{"formula": "Si5H8Cl4", "sg": "I-4, No. 82", "xc": "r2SCAN+rVV10", "remark": "without LO-TO splitting", "top zone-centre optical mode [cm^-1]": 2257}
{"formula": "rubidium hydrogen sulfate", "sg": "P2_1/c, No. 14", "xc": "r2SCAN", "remark": "without LO-TO splitting", "top zone-centre optical mode [cm^-1]": 2990}
{"formula": "Sr3TaO6", "sg": "P2_1/c, No. 14", "xc": "r2SCAN", "remark": "has imaginary modes; without LO-TO splitting", "top zone-centre optical mode [cm^-1]": 735}
{"formula": "SrZnF4", "sg": "I41/a", "xc": "r2SCAN", "remark": "without LO-TO splitting", "top zone-centre optical mode [cm^-1]": 479}
{"formula": "NiHfCl6", "sg": "P-31c", "xc": "r2SCAN+U+rVV10", "remark": "without LO-TO splitting", "top zone-centre optical mode [cm^-1]": 337}
{"formula": "Cu2InGaSe4", "sg": "I-4, No. 82", "xc": "r2SCAN", "remark": "without LO-TO splitting", "top zone-centre optical mode [cm^-1]": 232}
{"formula": "Sr2Al2SiO7", "sg": "P2_1, No. 4", "xc": "r2SCAN", "remark": "without LO-TO splitting", "top zone-centre optical mode [cm^-1]": 1004}
{"formula": "SrCa5P4", "sg": "C2/m", "xc": "r2SCAN+rVV10", "remark": "has imaginary modes; without LO-TO splitting", "top zone-centre optical mode [cm^-1]": 318}